First-principles data

Within MACE-MPA-0 (machine-learned potential), TiSn (P6₃/mmc) is found to have a mean atomic volume of 26.5 Å^3/atom.
Within r2SCAN meta-GGA, AsAlO₃ (R3m) (under an applied pressure of 6 GPa) is found to have an electron effective mass of 0.67 m₀.